| Formula | Space group | Functional | Result |
|---|---|---|---|
| monoclinic Sc₄Zr₂Ge₃C₃ | No. 15 | r²SCAN | ΔHf -0.83 eV per atom |
| cubic Ba₃BiO | No. 221 | r²SCAN+rVV10 | reflectance at 450 nm 34 %; reflectance at 550 nm 26 %; reflectance at 633 nm 17 %; reflectance at 650 nm 15 % |